When a (101)-oriented RhMo2V3 surface in P4/mmm, no. 123 (8.6 Å thick film) is calculated with BEEF-vdW (remark: doubtful: it includes the strain energy of another functional's geometry), the γ_surf is 2.83 J/m2.
We ran PBEsol+SOC on a (100)-oriented GaCsH4 surface in Pnma, no. 62 (9.9 Å thick film) (remark: doubtful: it includes the strain energy of another functional's geometry) and found that its γ_surf is 0.13 J/m2.